Simulation summary

a-SiO2 with an OH site density of 4.1 sites/nm², reaction O-H* + Ru(tmm)(CO)3 → O-Ru(CO)3(tmm·H)* (Ru(tmm)(CO)3 = tricarbonyl(trimethylenemethane)ruthenium) at a full inhibitor layer of butyl(dimethylamino)dimethylsilane (bound by SiMe2(nBu)(NMe2) + H* → SiC6H15* + C2H7N; 2.1 per nm²), A = 1.45 nm², P = 10 Pa
functional: transition-state theory on HSE06-D3(BJ)//r2SCAN+rVV10
remark: not checked against measurements; from a constrained structure, not a true saddle; one patch of a glass that a learned potential made; the product can fall back, so it assumes a further step that takes 1 s; the slab has a lower form; with estimated vibrations
log10 of the site-normalized net reaction rate in s⁻¹ at 150 °C, with competing channels neglected: -19.1
log10 of the site-normalized net reaction rate in s⁻¹ at 250 °C, with competing channels neglected: -18.2
log10 of the site-normalized net reaction rate in s⁻¹ at 350 °C, with competing channels neglected: -17.5

β-Si3N4(0001) slab carrying 6.0 OH and 6.0 NH surface groups per nm², reaction Ru(cymene)(chd) → Ru(cymene)* + chd (Ru(cymene)(chd) = (1,3-cyclohexadiene)(p-cymene)ruthenium), A = 1.50 nm², P = 10 Pa
functional: transition-state theory on rev-vdW-DF2//r2SCAN+rVV10
remark: this method missed its lab check on sticking probabilities; a lower path may exist; from a constrained structure, not a true saddle; the slab has a lower form; with estimated vibrations
log10 of the site-normalized net reaction rate in s⁻¹ at 150 °C, with competing channels neglected: -33.6
log10 of the site-normalized net reaction rate in s⁻¹ at 250 °C, with competing channels neglected: -27.5
log10 of the site-normalized net reaction rate in s⁻¹ at 350 °C, with competing channels neglected: -23.3
log10 of the site-normalized net reaction rate in s⁻¹ at 450 °C, with competing channels neglected: -20.3